With TM, we obtain for hexagonal SrPd3Au2 (space group P6/mmm, No. 191) a density of states within about 0.4 eV of the Fermi energy of 0.591 states/eV per atom.
Calculations on the (11-20) face of trigonal K2CuCoH6 (space group P-3m1, No. 164) (film thickness 5.6 Å) with HSE06 yield a surface energy σ of 0.33 J/m2.
Calculations on the (101) face of tetragonal TiNb2Ga2 (space group P4/mbm, No. 127) (film thickness 12.4 Å) with PBEsol yield a density of states within about 0.2 eV of the Fermi energy of 0.798 states/eV per atom.
With PBEsol, we obtain for the (100) face of monoclinic ordered SrS0.8Se0.2 (space group C2/m, No. 12) (film thickness 6.1 Å) a surface energy σ of 1.22 J/m2.
Calculations on a (110)-oriented slab of MnFeAl2 (thickness ≈ 8 Å) with r2SCAN (remark: doubtful) yield a magnetic moment of 1.36 Bohr magnetons per atom.
Calculations on neutral Va_{Al} (site 1 of 2) in monoclinic In2GaAlSb4 (space group Pm, No. 6) (calculated in a cell of 32 atoms) with SOGGA11 yield a calculated occupied-unoccupied gap of 0.000 eV.
Calculations on Sn_{Pb} (site 1 of 3) in trigonal Pb6S2Se3Te (space group P-3m1, No. 164) (site fraction 1/24) with LC-ωPBE (remark: doubtful: the cells may differ in a second way, such as a distortion that only some of them made, so their differences needn't come from the stated change) yield a calculated largest spacing between adjacent energy levels near the Fermi level of 4.711 eV and a calculated occupied-unoccupied gap of 4.711 eV.
Calculations on Cd_{Ag} (3-fold site) in cubic Ag4TeO4S (space group P2_13, No. 198) (site fraction 1/16) with r2SCAN yield a substitutional energy of -0.42 eV.
With r2SCAN, we obtain for the (11-20) face of trigonal PdAg5Sn2 (space group P3m1, No. 156) (film thickness 4.6 Å) a surface energy σ of 0.72 J/m2.
With r2SCAN, we obtain for triclinic HfTiPt2Se6Te2 (space group P1, No. 1) (remark: doubtful: the average over energy may be far from the value at the Fermi level itself, and can even change the other way) a density of states within about 0.4 eV of the Fermi energy of 0.230 states/eV per atom.
With HSE03, we obtain for a neutral Zr vacancy in Zr2Mo3Si4 (space group P21/c) (36-atom cell) a density of states within about 0.4 eV of the Fermi energy of 0.447 states/eV per atom.
With HSE06, we obtain for the (11-20) face of rhombohedral MgTiN2 (space group R-3m, No. 166) (film thickness 7.5 Å) an electron affinity of 3.02 eV.